{"formula": "Sc2TaNbN4O2", "sg": "Amm2, orthorhombic", "xc": "r2SCAN", "volume [Å³ per atom]": 16.4}
{"formula": "PbSb4Te7", "sg": "P-3m1", "case": "neutral Sb-on-Te antisite (site 1 of 4), 36-atom cell, from the pure elements", "xc": "LDA", "formation energy [eV]": 0.47}